| Formula | Symmetry | System | Theory | Remark | Result | lab value |
|---|---|---|---|---|---|---|
| Ni2FeF7 | C2221, orthorhombic | - | r2SCAN+U | - | net magnetic moment 0.0 μB per atom | - |
| Sr2YbSi3O9 | C2/c, monoclinic | - | HSEsol | - | calculated band gap 1.9 eV | - |
| Ru2VO5 | Pm | - | r2SCAN+U | - | volume 11 Å³ per atom | - |
| La2CuIn | Fm-3m, cubic | - | GGA-PBEsol | - | calculated band gap 0.0 eV | - |
| YSc4N5 | P-1, triclinic | - | r²SCAN | - | volume 12 Å³ per atom | - |
| brannerite-type manganese metavanadate | C2/m, monoclinic | (001) facet | r2SCAN+U | - | surface energy 0.7 J/m² | - |
| HfCuAg2 | P4/nmm, tetragonal | - | r²SCAN | - | density 11.18 g/cm³; energy above competing phases 37 meV/atom; cohesive energy 4.06 eV/atom; states at Fermi level 0.28 per eV per atom | - |
| MnAu6Zn | I4mm, tetragonal | - | r²SCAN | - | largest atomic moment 4.36 μB; magnetisation 0.00 T; size of the spin polarisation at Fermi level 0.00 %; lead of parallel spins over the best other order -23 meV per magnetic atom | - |
| NiPd | P-6m2, hexagonal | - | r²SCAN | - | net magnetic moment 0.6 μB per atom | - |
| Zr2FeN | P63/mmc | double counting: fixed, bands: pbesol, kelvin: 600 | PBEsol+DMFT at 600 K with a fixed double counting, paramagnetic | - | paramagnet's gap by DMFT 0.0 eV; mass enhancement by DMFT 1.75; electronic heat capacity coefficient γ by DMFT, per formula unit 9.5 mJ/(mol K²); paramagnet's largest lasting local moment along one axis by DMFT 0.62 μB; largest instantaneous local moment along one axis by DMFT 1.85 μB | - |
| Al3Si4Sb3 | Pc, monoclinic | - | r2SCAN+rVV10 | - | calculated band gap 1.1 eV | - |
| SrAlC2 | C2/m, monoclinic | - | r²SCAN | - | net magnetic moment 0.0 μB per atom | - |
| Ca4HfAs4 | C2/m, monoclinic | - | r²SCAN | - | density 4.51 g/cm³; energy above competing phases 87 meV/atom; cohesive energy 4.19 eV/atom | - |
| Ti8Si | Cm, monoclinic | - | r²SCAN | - | formation energy -0.2 eV per atom | - |
| Ge3As6S | Cm | - | r2SCAN+rVV10 | - | density 4.63 g/cm³; energy above competing phases 18 meV/atom; cohesive energy 3.46 eV/atom | - |
| MgSnSb2 | I-42d | (100) surface | r2SCAN+rVV10 | - | surface energy 0.6 J/m² | - |
| GaGeBi2 | P-3m1, trigonal | - | r2SCAN+rVV10 | - | volume 32 Å³ per atom | - |
| In3Ga4V9O24 | P-3m1, trigonal | - | r2SCAN+U | - | formation energy -2.3 eV per atom | - |
| Sr4Nb5O15 | C2/m | (111) surface | r²SCAN | - | surface energy 1.2 J/m² | - |
| Mn7O8(PO4) | I41/acd | - | r2SCAN+U | - | formation energy -2.2 eV per atom | - |
| CsFe(O2)2 | I41/a, tetragonal | - | r2SCAN+U | - | density 4.27 g/cm³; energy above competing phases 243 meV/atom | - |
| La2CoSn4 | Amm2, orthorhombic | - | r²SCAN | - | density 7.25 g/cm³; energy above competing phases 6 meV/atom; cohesive energy 4.28 eV/atom; states at Fermi level 0.40 per eV per atom | - |
| Cr3SnC | Cmcm, orthorhombic | - | r²SCAN | - | calculated band gap 0.0 eV | - |
| AuSbO2 | Cc | - | r2SCAN+rVV10 | - | net magnetic moment 0.0 μB per atom | - |
| CrMnAsF | P4/nmm, tetragonal | - | r2SCAN+rVV10 | - | volume 14 Å³ per atom | - |
| YCoZn4 | R3m, rhombohedral | - | r²SCAN | the magnetic order is undecided | largest atomic moment 0.49 μB; magnetisation 0.00 T; size of the spin polarisation at Fermi level 0.00 %; lead of parallel spins over the best other order -0.8 meV per magnetic atom | - |
| FeO3 | C2/m, monoclinic | - | r2SCAN+U | - | net magnetic moment 0.0 μB per atom | - |
| Li2Fe3N3 | Cm | double counting: fixed, bands: pbesol, kelvin: 600 | PBEsol+DMFT at 600 K with a fixed double counting | - | magnetic ions' share of the states at the poorer edge of the gap by DMFT, taken as 0 if there is no gap or a wide band sets it 0.00 %; mean lasting moment of the Fe atoms by DMFT 2.47 μB | - |
| hafnium mononitride | P63/mmc, hexagonal | - | r²SCAN | - | density 13.75 g/cm³; energy above competing phases -61 meV/atom; cohesive energy 7.49 eV/atom; states at Fermi level 0.10 per eV per atom | HfN (NaCl type, Fm-3m): cohesive energy = 8.03 eV per atom; HfN (cubic, Fm-3m): density = 13.84 g/cm³ (theoretical) |
| LiAuTe | F-43m, cubic | start: HSE06 | G0W0@HSE06 with spin-orbit coupling | - | margin of the class by G0W0 0.62 eV; inversion energy by G0W0 (negative if inverted) -0.64 eV; lasting inversion energy by G0W0 -0.62 eV | - |
| TlAsO3 | P21, monoclinic | - | r²SCAN | - | net magnetic moment 0.0 μB per atom | - |
| ScGaN2 | Pna21 | no spin | r²SCAN | - | volume 13 Å³ per atom | - |